formula & case & functional & remark & spontaneous polarisation along c, taken as half the switched charge [μC/cm2] \\
\hline
polar orthorhombic (Pca21) ZrO2 & (101) film at +1% biaxial strain, uniform polarization reversal with the polar and spacer layers swapping roles & DFT (LDA) & not checked against measurements & 53.8 \\
oxygen-doped wurtzite AlN (6.25% of the anion sites) with 2.08% compensating cation vacancies & (0001) film at -2% biaxial strain, Al47N45O3 cell, uniform polarization reversal through the layered hexagonal structure & DFT-r2SCAN & - & 140.1 \\